DFT results

Li2 Pb1 Sn1 (F-43m) by r2SCAN -> theoretical band gap 0.00 eV
O6 Pb3 Sc2 (I4/mmm) by DD-RSH-CAM -> theoretical band gap 2.51 eV
C1 Ga1 Ti2 (R3m), under uniaxial strain of -1% in the [1-100] direction by HSE06 -> theoretical band gap 0.00 eV
ordered Hg0.5Zn0.5Se0.25Te0.75 (P3m1) by PBEsol+U -> theoretical band gap 0.00 eV